{"formula": "hexagonal hafnium molybdenum nitride HfMoN2", "sg": "P-6m2", "xc": "PBEsol", "computed E_gap [eV]": 0.00}